Computed values

r2SCAN+rVV10 with HSE06 band edges predicts that the Li<sub>i</sub> defect in K<sub>8</sub>At<sub>5</sub>Br<sub>3</sub> (R-3m) (in the growth limit that most favours this defect) has a ΔH<sub>f</sub> (E<sub>F</sub> = E<sub>VBM</sub> + E<sub>g</sub>/2) of -0.78 eV.
r2SCAN+rVV10 with HSE06 band edges gives Cl on O's site in PtO2 (P63mc) (site 2b at 1/3 2/3 0.39, in equilibrium with the phases into which the crystal would decompose) (remark: further charges may be stable) a ΔH<sub>f</sub> (E<sub>F</sub> = E<sub>VBM</sub> + E<sub>g</sub>/2) of 2.50 eV.
r2SCAN with HSE06 band edges predicts that the S<sub>N</sub> defect in tin(II) oxide carbodiimide (Pccn) (chemical potentials set by the host's decomposition products) (remark: further charges may be stable) has a ΔH<sub>f</sub> (E<sub>F</sub> = E<sub>VBM</sub> + E<sub>g</sub>/2) of 2.47 eV.
r2SCAN with HSE06 band edges predicts that the Zr<sub>La</sub> defect in La<sub>4</sub>Al<sub>2</sub>O<sub>9</sub> (P2<sub>1</sub>/c) (crystallographic site 4e at (0.47, 0.58, 0.19), synthesis conditions most favoring the defect) has a ΔH<sub>f</sub> (E<sub>F</sub> = E<sub>VBM</sub> + E<sub>g</sub>/2) of -0.21 eV.
r2SCAN with HSE06 band edges gives the In<sub>Cd</sub> defect in ordered Mg<sub>0.25</sub>Cd<sub>0.75</sub>O (Pmmm) (on the 2t position at 0.5, 0.5, 0.24, under the growth regime that favours it most) (remark: further charges may be stable; Its formation energy is below zero at every Fermi level, so either the crystal takes up this defect in bulk, or a competing phase that would limit it isn't listed) a ΔH<sub>f</sub> (E<sub>F</sub> = E<sub>VBM</sub> + E<sub>g</sub>/2) of -1.47 eV.
r2SCAN+rVV10 with HSE06 band edges predicts that the Cd<sub>Cu</sub> defect in Cu<sub>2</sub>CdSnTe<sub>4</sub> (I-42m) (in the growth limit that most favours this defect) has a ΔH<sub>f</sub> (E<sub>F</sub> = E<sub>VBM</sub> + E<sub>g</sub>/2) of 0.40 eV.
r2SCAN with HSE06 band edges predicts that Nd vacancy in LiTlNd2Mo4O16 (C2/c) (in the growth that favours it most) (remark: further charges may be stable) has a ΔH<sub>f</sub> (E<sub>F</sub> = E<sub>VBM</sub> + E<sub>g</sub>/2) of 1.36 eV.
r2SCAN with HSE06 band edges gives Gd on Cu's site in monoclinic Cu2GeS3 (Cc) (site 4a at 0 0.08 0, in the growth that favours it most) (remark: further charges may be stable) a ΔH<sub>f</sub> (E<sub>F</sub> = E<sub>VBM</sub> + E<sub>g</sub>/2) of 2.76 eV.